DFT results

Calculations on SnTa2W (space group Ama2, orthorhombic) with rSCAN (remark: doubtful: it includes the strain energy of another functional's geometry) yield a ΔH_mix relative to W3Sn (Pm-3n) and Ta3Sn (Pm-3n) of -82.21 meV/atom.